We ran r2SCAN+rVV10 on a fcc Ag (111)/cubic BaTe (100) junction and found that its shortest film–substrate distance is 3.07 Å and its dipole-induced potential shift at the interface is 1.42 eV.
We ran r2SCAN+rVV10 with HSE06 band edges on a hexagonal PtSn (101̄1) contact to cubic MnO (100) (remark: this method failed a lab check: a barrier's change between two metals on one substrate) and found that its Schottky barrier height for electrons is 1.47 eV and its Schottky barrier height for holes is 1.54 eV.
We ran r2SCAN+rVV10 on a FeB-type ZrGe (001)/hexagonal WC (101̄1) junction and found that its work of interfacial separation is 3.47 J/m2, its shortest film–substrate distance is 2.33 Å and its ΔΦ (ZrGe relative to WC) is -0.401 eV.
We ran r2SCAN+rVV10 with HSE06 band edges on Im-3m Nb(100) on I4/mmm Ca4P2O(001) (remark: this method failed a lab check: a barrier's change between two metals on one substrate) and found that its Schottky barrier height for electrons is -0.129 eV and its Schottky barrier height for holes is 2.16 eV.
We ran r2SCAN on TcCoGa (I4mm) and found that its bulk modulus is 222 GPa.
We ran r2SCAN+rVV10 on Im-3m Ta(110) on R-3m CuGaO2(01-12) (remark: this method failed a lab check: work of separation) and found that its work of interfacial separation is 2.60 J/m2.
We ran r2SCAN+rVV10 with HSE06 band edges on the cubic AlP (111)A/fluorite-type UN₂ (111) interface, fit 2 and found that its valence band offset ΔEv (positive if lower in UN₂) is 0.491 eV and its conduction band offset ΔEc (positive if lower in UN₂) is 1.41 eV.
When the tetragonal Ba₂ZrO₄ (001)/cubic NaBr (100) interface is calculated with r2SCAN+rVV10 with HSE06 band edges, the valence band offset ΔEv (positive if lower in NaBr) is 0.112 eV and the conduction band offset ΔEc (positive if lower in NaBr) is -0.616 eV.
When a Ca₂N contact to 1L-ZrS₃ is calculated with r2SCAN+rVV10 with HSE06 band edges (remark: the sheet didn't stay whole; this method failed a lab check: a barrier's change between two contacts, against spectra), the Schottky barrier height for electrons is 0.418 eV and the Schottky barrier height for holes is 1.61 eV.
We ran r2SCAN+rVV10 on the Ir (001)–CaZrO₃ (001) (orthorhombic perovskite type) interface (remark: this method failed a lab check: a work of adhesion's change between two substrates) and found that its work of separation (WoS) is 2.10 J/m2, its Wad (capped at 2γ_metal) is 2.10 J/m2 and its equilibrium wetting angle θeq is 114 deg.
We ran r2SCAN+rVV10 on a tetragonal MoO₂ (100)/chalcopyrite MgGeP₂ (100) junction and found that its shortest film–substrate distance is 1.65 Å and its dipole-induced potential shift at the interface is 1.58 eV.
When the orthorhombic RuP₂ (010)/hexagonal CuAlO₂ (112̄0) interface, fit 3 is calculated with r2SCAN+rVV10 with HSE06 band edges, the valence band offset ΔEv (positive if lower in CuAlO₂) is -0.267 eV and the conduction band offset ΔEc (positive if lower in CuAlO₂) is -2.72 eV.
When a cubic V₃Sn (111)/fcc Cu (111) junction, fit 3 is calculated with r2SCAN+rVV10, the work of interfacial separation is 3.40 J/m2, the shortest film–substrate distance is 2.45 Å and the ΔΦ (V₃Sn relative to Cu) is -0.958 eV.
When Fm-3m CdF2(111) on Fd-3m Si(111) is calculated with r2SCAN+rVV10 with HSE06 band edges, the valence band offset ΔEv (positive if lower in Si) is -4.56 eV and the conduction band offset ΔEc (positive if lower in Si) is -0.450 eV. Experiment gives the interface of Si with CdF2 a conduction band offset of 0.6 eV (Si's edge is the higher, film, across a thin CaF2 layer on Si(111), XPS).
We ran r2SCAN+rVV10 with HSE06 band edges on the Ag (001)–ZnTiO₃ (0001) (ilmenite type) interface and found that its Schottky barrier height for electrons is 1.80 eV.
When the monoclinic Ba₃As₁₄ (011)/hexagonal MoSe₂ (0001) interface is calculated with r2SCAN+rVV10 with HSE06 band edges, the valence band offset ΔEv (positive if lower in MoSe₂) is 0.107 eV and the conduction band offset ΔEc (positive if lower in MoSe₂) is 0.464 eV.
When a tetragonal InGaP₂ (100) [zincblende (110)]/cubic GaAs (110) junction is calculated with r2SCAN+rVV10, the work of interfacial separation is 1.84 J/m2, the shortest film–substrate distance is 2.35 Å and the dipole-induced potential shift at the interface is 0.176 eV.
We ran r2SCAN+rVV10 on a tetragonal SnO₂ (110)/tetragonal Na₂HgO₂ (001) junction, fit 2 and found that its work of interfacial separation is 0.678 J/m2, its shortest film–substrate distance is 2.40 Å and its dipole-induced potential shift at the interface is 2.44 eV.
When a cubic LaCd (110) contact to c-BN (110) is calculated with r2SCAN+rVV10 with HSE06 band edges (remark: this method failed a lab check: a barrier's change between two metals on one substrate), the Schottky barrier height for electrons is 2.50 eV and the Schottky barrier height for holes is 3.29 eV.
When a 4H SiC (112̄0)/orthorhombic Sr₂Ge (100) junction is calculated with r2SCAN+rVV10, the work of interfacial separation is 1.16 J/m2, the shortest film–substrate distance is 2.46 Å and the dipole-induced potential shift at the interface is 2.91 eV.
We ran r2SCAN+rVV10 on R-3m Ti8C5(01-12) on P42/mnm GeO2(100) (remark: this method failed a lab check: work of separation) and found that its work of interfacial separation is 3.54 J/m2.
We ran HSE06+SOC on the CdS₀.₁₈₇₅Se₀.₆₂₅Te₀.₁₈₇₅/CdₓMg₁₋ₓSe (x = 0.125) heterojunction, (110) orientation, at the in-plane lattice constant of Hg₀.₅₆₂₅Mg₀.₄₃₇₅Se and found that its conduction band offset ΔEc (positive if lower in CdS₀.₁₈₇₅Se₀.₆₂₅Te₀.₁₈₇₅) is 0.839 eV, its valence band offset ΔEv (positive if lower in Cd₀.₁₂₅Mg₀.₈₇₅Se) is 0.857 eV, its computed band gap of CdS₀.₁₈₇₅Se₀.₆₂₅Te₀.₁₈₇₅ is 1.28 eV and its computed band gap of Cd₀.₁₂₅Mg₀.₈₇₅Se is 2.97 eV.
We ran r2SCAN on Ba₃Co on an a-HfO₂ substrate (remark: a learned potential made the glass; this method failed a lab check: effective work function on HfO₂) and found that its effective work function (EWF) is 3.29 eV.
When Fm-3m Pt(100) on I4/m Ti4O5(100) is calculated with r2SCAN+rVV10, the work of interfacial separation is 4.38 J/m2, the shortest film–substrate distance is 2.36 Å and the ΔΦ (Pt relative to Ti₄O₅) is 3.01 eV.